Formula	Symmetry	Method	Result
Na2CeN2	No. 164	r2SCAN+rVV10	in-plane (ab) hole effective mass 1.4 m_e; hole effective mass along the c axis 3.2 m_e
Ba2NiPt3Sn4	P-4m2	r2SCAN meta-GGA	DOS at the Fermi level 0.53 per eV per atom